First-principles data

hafnium oxide (HfO$_2$) in Pca2$_1$ was studied in Miller's rule for second-harmonic generation (r²SCAN's χ⁽²⁾, scaled to HSE06's gap), where its maximum phase-matched d$_{eff}$ at 1064 nm equals 2.25 pm/V.
Within Miller's rule for second-harmonic generation (r²SCAN's χ⁽²⁾, scaled to HSE06's gap), hafnium zirconium oxide (HfZrO$_4$) in P-4m2 is found to have a maximum phase-matched d$_{eff}$ at 1064 nm of 0.74 pm/V.